Compound, Symmetry, System, Method, Remark, Result, measured
Hg1 Se1, #62, "two-dimensional crystal, 2 layers", rev-vdW-DF2, -, ionization potential 5.18 eV, Hg1 Se1 (F-43m): ionisation energy = 5.8 eV (photoelectric threshold)
Ca3 Sn1, #176, -, DFT-r2SCAN, -, lattice constant a 7.249 Å; lattice constant c 5.562 Å; density 3.135 g/cm³; mean distance to the nearest neighbour 3.328 Å; shortest distance between two atoms 3.328 Å, -
Mg4Zr4Cu3AgIn4, P-43m, -, PET-OMAD-S (machine-learned potential), -, bulk modulus 86 GPa, -
Cr4 Nb1 Ta1, #119, -, DFT (LDA), doubtful: it includes the strain energy of another functional's geometry, energy of mixing from TaCr2 and NbCr2 in the Fd-3m structure -0.242 meV/atom, -
Al1 Fe2 Zn1, #139, "substitutional Sn impurity at the Zn site (SnZn), 1 in 9", DFT-PBEsol, -, density of states within about 0.4 eV of the Fermi level 0.811 states/eV per atom; spin polarisation near the Fermi level -60.25 %; net spin moment of the cell 35.6 μB; largest spin moment on one atom 2.130 μB, -
Mg3 Pd2 Pt1(101), #123, 11.5 Å film, DFT-PBEsol, -, surface energy 1.65 J/m2, -
HfPd6Al, P4/mmm, "Sc substituting for Hf, 1 in 4", r²SCAN+D3(BJ)-ATM, -, density of states within about 0.4 eV of the Fermi level 0.483 states/eV per atom, -
K2Li3Br5, C2/m, "(010) surface, 6.3 Å film", DFT-r2SCAN, -, ionization potential 6.10 eV, -
TiIrAl3, Pm-3m, -, r²SCAN+rVV10, -, density of states within about 0.4 eV of the Fermi level 0.602 states/eV per atom; spin polarisation near the Fermi level 50.75 %; largest spin moment on one atom 1.000 μB, -
In2S5, C2/m, -, r²SCAN+D4, doubtful: it includes the strain energy of another functional's geometry, formation energy -0.38 eV/atom, -
Al2 Ba1 Se2 Te2, #66, "neutral Se-site vacancy (VSe), 28-atom cell, from the pure elements", BLYP, doubtful: it includes the strain energy of another functional's geometry, formation energy 2.93 eV, -
Ca1 Hf1 Ir1(100), #129, 6.7 Å film, r²SCAN+SOC, -, work function 3.50 eV, -
Hf2 Nb1 S10 Zr2, #156, "neutral Hf-site vacancy (VHf) (site 2 of 2), 45-atom cell", r²SCAN+D3(BJ), -, mean outward shift of the defect site's first shell of neighbours -0.246 Å; largest shift of a host atom 1.003 Å, -
AgZnGaTe3, Cm, -, MACE-MPA-0+D3(BJ) (machine-learned potential), -, shear modulus (Hill average) 15.02 GPa; Young's modulus (Hill average) 40.67 GPa; Poisson's ratio (Hill average) 0.354; longitudinal speed of sound in a polycrystal 3.377 km/s; transverse speed of sound in a polycrystal 1.605 km/s; elastic Debye temperature 173.6 K, -
Au, #225, "substitutional In impurity (InAu), 1 in 27", r²SCAN+SOC, doubtful, density of states within about 0.4 eV of the Fermi level 0.326 states/eV per atom, -
C4 Hf1 N1 Zr4(001), #139, 11.6 Å film, r²SCAN+D3(BJ)+SOC, -, density of states within about 0.2 eV of the Fermi level 0.174 states/eV per atom, -
Cd1 Cl6 In1 Ti1, #149, "neutral In self-interstitial (In_i), 27-atom cell", DFT (LDA), -, net spin moment of the cell 3.998 μB; largest spin moment on one atom 1.125 μB, -
Ag9Cu, P4/mmm, -, EAM (force field), -, bulk modulus 109 GPa, -
Ba1 Bi1 Cu1(110), #109, 5.0 Å film, DFT (LDA), -, ionization potential 3.24 eV, -
Au2 Co3 Cu2 N2 Ni1, #69, -, SevenNet-0 (machine-learned potential), -, formation energy 0.12 eV/atom, -
Sr2MnTe2F2, P-4m2, "Cu substituting for Mn, 1 in 4", r²SCAN+rVV10, "doubtful: the moment doesn't fit the electron count, so bands are partly filled on this k-mesh", net spin moment of the cell 4.199 μB; largest spin moment on one atom 4.392 μB, -
B2 Ga1 P3(100), #44, 6.7 Å film, DFT-HSE06, -, calculated band gap 1.29 eV, -
Pb3 Se4 Sn1, -, "(110)-cut slab, about 12 Å thick ({100} on the underlying cubic axes), with Zn for the outermost Sn", DFT-HSE06, -, ionization potential 4.40 eV, -
Ba1 Ni4 O8, #166, -, HSE12s, -, largest spin moment on one atom 1.703 μB, -
Hf4 Sc3 Zr4(001), #71, 17.4 Å film, r²SCAN+SOC, -, calculated band gap 0.00 eV, -
In2 N1 Ni6, #123, "neutral Ni-site vacancy (VNi) (12-fold site), 36-atom cell", r²SCAN+rVV10, -, density of states within about 0.4 eV of the Fermi level 0.682 states/eV per atom, -
Nb3 Ru5 Ta2, #10, "substitutional Ti impurity at the Ta site (TiTa), 1 in 6", r²SCAN+SOC, -, density of states within about 0.4 eV of the Fermi level 0.582 states/eV per atom, -
Hg3 Se4 Zn1(100), #121, 9.0 Å film, PET-MAD-S 1.6 (machine-learned potential), -, surface energy 0.43 J/m2, -
Ag2 Au3 In5 Ni2, #44, -, DFT-PBEsol, -, volume 17.8 Å³/atom, -
Au2 Mg4 Sn1(10-11), #166, 11.9 Å film, WC, -, density of states within about 0.2 eV of the Fermi level 0.346 states/eV per atom, -
C4 Mo1 Ta2 W1(11-20), #156, 7.4 Å film, r²SCAN+SOC, -, work function 4.30 eV, -
Ga5 Pd1, #140, "neutral Ga antisite on the Pd site (GaPd), 24-atom cell, Pd-rich", DFT-PBEsol, doubtful, formation energy 2.67 eV, -